| Compound | Space group | System | Method | Remark | Result |
|---|---|---|---|---|---|
| bare monoclinic HfO2(-111) | - | Al atom (bonded to 3 C, and to O of the surface) of intact adsorbed AlEt3, coverage 0.76 per nm² | r²SCAN on r²SCAN+rVV10 geometries | - | ground-state Bader charge of Al 2.33 e; q_Bader(Al) with the core hole (hole charge included) 2.44 e; adsorbate's uptake of Bader electrons in response to core ionisation (overstates the charge transfer) 0.21 |
| the gas-phase dissociative electron attachment e⁻ + Ni(allyl) → Ni + allyl⁻ | - | - | ωB97M-V//ωB97X-D3(BJ) | not checked against measurements | thermodynamic threshold (T = 0 K) 1.52 eV |
| a-InGaZnO4 | - | O atom (bonded to 1 In, 1 Ga and 2 Zn; 3.16 Å from the defect) at an O vacancy holding one H (charge -1; as H on metal; the missing O was bonded to 1 Ga and 2 Zn; nearest metals Ga at 1.8 Å, Zn at 2.1 Å, In at 2.5 Å, Zn at 3.0 Å and Zn at 3.4 Å) | LAK on r²SCAN geometries | such values missed their lab check; a learned potential made the glass; metals trap two of the electrons, and in HSE06 such forms are almost never as stable as charge +1; includes a lasting rearrangement of the glass; the sign means little, as η is near 1 | ¹⁷O NMR quadrupolar coupling parameter C_Q -2.72 MHz |
| the aqueous cleavage of the Si-Si bond of Si(SiH3)F2-SiH3 (a cluster model of silicon) by F⁻ with NH4⁺ | - | 3 further explicit waters, etchant at 1 mol/L, its parts already together, associative path | ωB97M-V/C-PCM//B3LYP-D4 | this method missed its lab check; the change with temperature is unreliable | log10 of the per-bond transition state theory rate in s⁻¹ at 80 °C with 1 M preformed etchant complex 4.0 |
| monoclinic As2Se3 | P21/c | P on Se's site, on the 4e site with 2 As neighbours at a mean 2.41 Å, with the pure elements as reservoirs | HSE06 hybrid DFT | not checked against measurements | defect formation energy with E_F halfway between the VBM and CBM 1.29 eV; preferred defect charge q with the electron chemical potential at mid-gap -1 e; E_form at the VBM (q = +1) 0.35 eV; E_form at the VBM (q = -1) 2.32 eV |
| (Mg, Ti)-codoped w-AlN with Mg on 8.33% and Ti on 8.33% of cation sites | - | stress-free, Al40Mg4Ti4N48 SQS supercell, one configuration | r²SCAN+rVV10 | - | mean Born effective charge of aluminum at right angles to the c axis 2.58 e; average cc component of the Born effective charge tensor of Al 2.74 e; mean Born effective charge of magnesium at right angles to the c axis 1.82 e; average cc component of the Born effective charge tensor of Mg 2.12 e; mean Born effective charge of titanium at right angles to the c axis 3.40 e; average cc component of the Born effective charge tensor of Ti 3.86 e |
| monoclinic zirconia | - | sulfur replacing oxygen (SO), at the O site with 3 Zr neighbors (average distance 2.09 Å), spin moment 0 μB in the 0 charge state and 1 μB in the -1 charge state | DD-r²SCAN + one-dimensional multiphonon theory with HSE06 coupling | from an extrapolated curve; near or past the s-wave limit, so it only shows fast capture; such values missed their lab check badly, and real capture can be far faster | direct multiphonon-emission cross section for conduction-band electron capture at 300 K, q = 0 8.4e-14 cm² |
| B20 cobalt monosilicide | P2_13 | phosphorus replacing cobalt (PCo) | r2SCAN meta-GGA | not checked against measurements | algebraically smallest eigenvalue of P_ij, the elastic dipole tensor (positive if the crystal expands) 4.7 eV; second-largest principal component of the elastic dipole tensor (positive if the defect expands the lattice) 10.7 eV; largest principal value of the elastic dipole tensor (positive for lattice expansion) 20.1 eV |
| the reaction CH3* → CH2* + H* on Si-terminated TaSi2(10-12) | - | - | RPBE//rev-vdW-DF2 | - | reaction barrier measured from the adsorbed reactant 0.81 eV |
| amorphous Ga-Zn-O with Ga:Zn = 2:1 | - | Ga atom (bonded to 4 O; 3.41 Å from the defect) at interstitial H (charge +1; as a hydroxyl; nearest metals Zn at 2.2 Å, Zn at 2.4 Å, Zn at 2.5 Å, Ga at 2.7 Å and Zn at 2.9 Å) | HSE06 on r²SCAN geometries | such values missed their lab check; a learned potential made the glass | ⁷¹Ga quadrupolar coupling constant C_Q -15.3 MHz |
| bare Si(100), with buckled dimers (p(2×2)) | - | Si atom (bonded to 3 H and N; one of 3 alike) of intact adsorbed trisilylamine, coverage 0.85 per nm² | HSE06 ΔSCF on r²SCAN+rVV10 geometries | its lab check passed, but had no case like this; at best metastable, as a reacted form is lower | Si 2p3/2 binding energy (referenced to the vacuum level of the adsorbate-free surface, calibrated to one measured line) 106.71 eV; Si 2p3/2 core-level shift with respect to the substrate line 2.41 eV |
| amorphous Ga-Zn-O with Ga:Zn = 1:5 | - | Zn atom (bonded to 5 O; 3.73 Å from the defect) at an O vacancy (charge 0; the missing O was bonded to 1 Ga and 2 Zn; nearest metals Ga at 1.6 Å, Zn at 1.7 Å, Zn at 2.4 Å, Zn at 2.8 Å and Zn at 2.8 Å) | LAK on r²SCAN geometries | such values missed their lab check; a learned potential made the glass | electric quadrupole interaction constant C_Q(⁶⁷Zn) 19.4 MHz |